Simulation summary

We ran LAK on Y2Ni2In (P4/mbm) (r2SCAN structure) and found that its product of bulk resistivity and electron mean free path for current along a, with constant mean free path is 17.9 ×10⁻¹⁶ Ω m², its c-axis ρ₀λ figure of merit in the constant-mean-free-path approximation is 12.5 ×10⁻¹⁶ Ω m² and its resistivity × mean free path (constant MFP, based on direction-averaged conductivity) is 15.7 ×10⁻¹⁶ Ω m².
When ZrRu₃C (#221) (r2SCAN structure) is calculated with r2SCAN with spin–orbit coupling, the resistivity–mean free path product, constant-λ approximation is 16.5 ×10⁻¹⁶ Ω m².
When LuNiGe (Pnma) (r2SCAN structure, axes b < a < c) is calculated with r2SCAN, the product of bulk resistivity and electron mean free path for current along a, with constant mean free path is 19.0 ×10⁻¹⁶ Ω m², the ρλ along the b axis at constant λ is 10.6 ×10⁻¹⁶ Ω m², the c-axis ρ₀λ figure of merit in the constant-mean-free-path approximation is 24.8 ×10⁻¹⁶ Ω m² and the resistivity × mean free path (constant MFP, based on direction-averaged conductivity) is 16.0 ×10⁻¹⁶ Ω m².
We ran TASK on half-Heusler MgAuSn (#216) (remark: not checked against measurements) and found that its resistivity–mean free path product, constant-λ approximation is 12.0 ×10⁻¹⁶ Ω m².
We ran LAK on SrPb₃ (#221) (r2SCAN structure) (remark: the lattice has imaginary phonons at 295 K in one or more functionals) and found that its resistivity–mean free path product, constant-λ approximation is 26.8 ×10⁻¹⁶ Ω m².
When Zr₂TlC MAX phase (r2SCAN structure) is calculated with LAK, the product of bulk resistivity and electron mean free path for current along a, with constant mean free path is 16.1 ×10⁻¹⁶ Ω m², the c-axis ρ₀λ figure of merit in the constant-mean-free-path approximation is 76.1 ×10⁻¹⁶ Ω m² and the resistivity × mean free path (constant MFP, based on direction-averaged conductivity) is 21.8 ×10⁻¹⁶ Ω m².
We ran r2SCAN with spin–orbit coupling on Mo₃Re₂C (#213) (r2SCAN structure) and found that its resistivity–mean free path product, constant-λ approximation is 22.5 ×10⁻¹⁶ Ω m².
We ran PBEsol on hexagonal close-packed Tl (r2SCAN structure) and found that its product of bulk resistivity and electron mean free path for current along a, with constant mean free path is 13.0 ×10⁻¹⁶ Ω m², its c-axis ρ₀λ figure of merit in the constant-mean-free-path approximation is 8.84 ×10⁻¹⁶ Ω m² and its resistivity × mean free path (constant MFP, based on direction-averaged conductivity) is 11.2 ×10⁻¹⁶ Ω m².
When LaPdSn (#62) (r2SCAN structure, axes b < a < c) is calculated with r2SCAN, the product of bulk resistivity and electron mean free path for current along a, with constant mean free path is 24.8 ×10⁻¹⁶ Ω m², the ρλ along the b axis at constant λ is 14.8 ×10⁻¹⁶ Ω m², the c-axis ρ₀λ figure of merit in the constant-mean-free-path approximation is 25.7 ×10⁻¹⁶ Ω m² and the resistivity × mean free path (constant MFP, based on direction-averaged conductivity) is 20.4 ×10⁻¹⁶ Ω m².
We ran PBEsol on LiPd (#187) (r2SCAN structure) and found that its product of bulk resistivity and electron mean free path for current along a, with constant mean free path is 8.22 ×10⁻¹⁶ Ω m², its c-axis ρ₀λ figure of merit in the constant-mean-free-path approximation is 34.2 ×10⁻¹⁶ Ω m² and its resistivity × mean free path (constant MFP, based on direction-averaged conductivity) is 11.0 ×10⁻¹⁶ Ω m².
When LaNi₂Si (#166) is calculated with r2SCAN with spin–orbit coupling (remark: not checked against measurements), the product of bulk resistivity and electron mean free path for current along a, with constant mean free path is 9.28 ×10⁻¹⁶ Ω m², the c-axis ρ₀λ figure of merit in the constant-mean-free-path approximation is 26.2 ×10⁻¹⁶ Ω m² and the ρλ averaged over directions at constant λ is 11.8 ×10⁻¹⁶ Ω m².
When ZrRhGa (#189) (r2SCAN structure) is calculated with HSE06, the product of bulk resistivity and electron mean free path for current along a, with constant mean free path is 27.7 ×10⁻¹⁶ Ω m², the c-axis ρ₀λ figure of merit in the constant-mean-free-path approximation is 10.7 ×10⁻¹⁶ Ω m² and the resistivity × mean free path (constant MFP, based on direction-averaged conductivity) is 18.1 ×10⁻¹⁶ Ω m².
We ran r2SCAN with spin–orbit coupling on MgCu₄In (#216) (r2SCAN structure) and found that its resistivity–mean free path product, constant-λ approximation is 8.66 ×10⁻¹⁶ Ω m².
When Lu₄C₇ (#14) (r2SCAN structure, axes a < c < b) is calculated with PBEsol (remark: its Fermi surface is small, so slight doping could change this greatly; it has a gap, or nearly one, in some functional, so may be no metal), the resistivity × mean free path (constant MFP, based on direction-averaged conductivity) is 165 ×10⁻¹⁶ Ω m².
When LaZn₅ (#191) (r2SCAN structure) is calculated with LAK, the product of bulk resistivity and electron mean free path for current along a, with constant mean free path is 20.1 ×10⁻¹⁶ Ω m², the c-axis ρ₀λ figure of merit in the constant-mean-free-path approximation is 14.3 ×10⁻¹⁶ Ω m² and the resistivity × mean free path (constant MFP, based on direction-averaged conductivity) is 17.7 ×10⁻¹⁶ Ω m².
When LiRh₂Ge (#225) (r2SCAN structure) is calculated with LAK, the resistivity–mean free path product, constant-λ approximation is 11.0 ×10⁻¹⁶ Ω m².
When LaRh₃ (#166) (r2SCAN structure) is calculated with r2SCAN, the product of bulk resistivity and electron mean free path for current along a, with constant mean free path is 11.3 ×10⁻¹⁶ Ω m², the c-axis ρ₀λ figure of merit in the constant-mean-free-path approximation is 13.7 ×10⁻¹⁶ Ω m² and the resistivity × mean free path (constant MFP, based on direction-averaged conductivity) is 12.0 ×10⁻¹⁶ Ω m².
We ran r2SCAN on Zr₃Ga₅ (#63) (r2SCAN structure, axes b < a < c) and found that its product of bulk resistivity and electron mean free path for current along a, with constant mean free path is 24.8 ×10⁻¹⁶ Ω m², its ρλ along the b axis at constant λ is 24.7 ×10⁻¹⁶ Ω m², its c-axis ρ₀λ figure of merit in the constant-mean-free-path approximation is 20.0 ×10⁻¹⁶ Ω m² and its resistivity × mean free path (constant MFP, based on direction-averaged conductivity) is 22.9 ×10⁻¹⁶ Ω m².
We ran r2SCAN on La2Ni5C3 (P4/mbm) (r2SCAN structure) and found that its product of bulk resistivity and electron mean free path for current along a, with constant mean free path is 79.5 ×10⁻¹⁶ Ω m², its c-axis ρ₀λ figure of merit in the constant-mean-free-path approximation is 74.1 ×10⁻¹⁶ Ω m² and its resistivity × mean free path (constant MFP, based on direction-averaged conductivity) is 77.6 ×10⁻¹⁶ Ω m².
We ran PBEsol on ZrB₁₂ (#225) (r2SCAN structure) and found that its resistivity–mean free path product, constant-λ approximation is 13.1 ×10⁻¹⁶ Ω m².
When InTaS2 (P63/mmc) (r2SCAN structure) is calculated with LAK (remark: without dispersion, so weakly bound layers or chains may lie too far apart), the product of bulk resistivity and electron mean free path for current along a, with constant mean free path is 16.9 ×10⁻¹⁶ Ω m², the c-axis ρ₀λ figure of merit in the constant-mean-free-path approximation is 38.6 ×10⁻¹⁶ Ω m² and the resistivity × mean free path (constant MFP, based on direction-averaged conductivity) is 20.8 ×10⁻¹⁶ Ω m².
When ScRhGe (#62) (r2SCAN structure, axes b < a < c) is calculated with PBEsol, the product of bulk resistivity and electron mean free path for current along a, with constant mean free path is 33.6 ×10⁻¹⁶ Ω m², the ρλ along the b axis at constant λ is 19.9 ×10⁻¹⁶ Ω m², the c-axis ρ₀λ figure of merit in the constant-mean-free-path approximation is 28.5 ×10⁻¹⁶ Ω m² and the resistivity × mean free path (constant MFP, based on direction-averaged conductivity) is 26.1 ×10⁻¹⁶ Ω m².
We ran PBEsol on La3Pt3Bi4 (I-43d) (r2SCAN structure) (remark: without dispersion, so weakly bound layers or chains may lie too far apart) and found that its resistivity–mean free path product, constant-λ approximation is 39.2 ×10⁻¹⁶ Ω m².
We ran TASK on D022 Al3V (I4/mmm) (D022 structure) (remark: not checked against measurements) and found that its product of bulk resistivity and electron mean free path for current along a, with constant mean free path is 108 ×10⁻¹⁶ Ω m², its c-axis ρ₀λ figure of merit in the constant-mean-free-path approximation is 69.7 ×10⁻¹⁶ Ω m² and its ρλ averaged over directions at constant λ is 91.3 ×10⁻¹⁶ Ω m².